Simulation summary

gaseous Mo(CO)5(NMe3)⁻, doublet, in loosely held pieces, anion of: pentacarbonyl(trimethylamine)molybdenum; ωB97X-D3(BJ); zero point energy (ZPE) 4.404 eV